We ran MACE-MPA-0 (machine-learned potential) on InGaZnO4 (IGZO) (space group R3m, No. 160) ((0001) biaxial strain, ε = +1%) and found that its strain energy is 1.783 meV atom⁻¹ and its average in-plane stress (tensile positive) is 2.306 GPa.

We ran PET-OMat-S+D3(BJ) (machine-learned potential) on sphalerite (zinc sulfide) (+2.4% biaxial (001) strain at constant perpendicular cell length) and found that its strain energy is 11.03 meV atom⁻¹ and its average in-plane stress (tensile positive) is 3.602 GPa.

When YCuSe2 (space group P2_1/c, No. 14) ((100) biaxial strain, ε = -3%) is calculated with PET-OMat-S+D3(BJ) (machine-learned potential), the strain energy is 16.64 meV atom⁻¹ and the average in-plane stress (tensile positive) is -4.539 GPa.

We ran GGA-PBEsol on PtNi3GeSi3 (space group Pm, No. 6) (+2.4% biaxial (010) strain at constant perpendicular cell length) (remark: doubtful) and found that its strain energy is 16.71 meV atom⁻¹.

When NbWCN (space group P3m1, No. 156) ((0001) biaxial strain, ε = +2.25%) is calculated with MACE-MPA-0 (machine-learned potential), the strain energy is 15.00 meV atom⁻¹ and the average in-plane stress (tensile positive) is 9.379 GPa.

We ran GGA-PBEsol on AgCuGa2Se4 (space group I-4) (+1% biaxial strain in the (001) plane) and found that its strain energy is 0.969 meV atom⁻¹ and its average in-plane stress (tensile positive) is 0.676 GPa.

When LiAg7 (space group Fm-3m) (+1.6% uniaxial strain along [110]) is calculated with PET-OMAD-S (machine-learned potential), the strain energy is 1.163 meV atom⁻¹ and the σ (uniaxial, tension positive) is 1.403 GPa.

We ran PBE+D3(BJ) on Al4TeSe2S (space group P3m1) (+1.5% biaxial strain in the (0001) plane) and found that its strain energy is 3.603 meV atom⁻¹ and its average in-plane stress (tensile positive) is 1.536 GPa.